With PBEsol, we obtain for rhombohedral TiRuO$_{3}$ (R3c, #161) (at 7.5 GPa) (remark: doubtful: the gap is so narrow that the bands may be inverted) a hole conductivity effective mass (directional harmonic mean) of 0.494 m₀. With rev-vdW-DF2, we obtain for trigonal ordered W$_{0.75}$Mo$_{0.25}$S$_{0.5}$Se$_{1.5}$ (P3m1, #156) a hole conductivity effective mass (directional harmonic mean) of 0.976 m₀. With PBEsol, we obtain for tetragonal ordered Sn$_{0.5}$Si$_{0.5}$O$_{2}$ (P$\bar{4}$2$_{1}$m, #113) a hole conductivity effective mass (directional harmonic mean) of 1.490 m₀, a G$_{Hill}$ of 129.1 GPa, a VRH-averaged elastic modulus E of 326.1 GPa, an elastic stiffness constant C$_{11}$ of 299.2 GPa and an elastic stiffness constant C$_{12}$ of 168.7 GPa. With PBEsol, we obtain for tetragonal Ba$_{3}$HfTi$_{2}$O$_{9}$ (P4/mmm, #123) (remark: doubtful) a hole conductivity effective mass (directional harmonic mean) of 1.134 m₀. With PBEsol, we obtain for theta-Al$_{2}$O$_{3}$ (-1.5% isotropic strain within the (001) plane) (remark: doubtful) a hole conductivity effective mass (directional harmonic mean) of 4.097 m₀. With TPSS, we obtain for rhombohedral Al$_{5}$BN$_{6}$ (R3, #146) (+1% isotropic strain within the (0001) plane) a hole conductivity effective mass (directional harmonic mean) of 0.677 m₀. Calculations on Ga3AlN4 (Pm) (at 10 GPa) with PBEsol+D3 yield a hole conductivity effective mass (directional harmonic mean) of 0.525 m₀. With revTPSS, we obtain for trigonal HfGeSi$_{2}$O$_{8}$ (P3m1, #156) a hole conductivity effective mass (directional harmonic mean) of 1.725 m₀.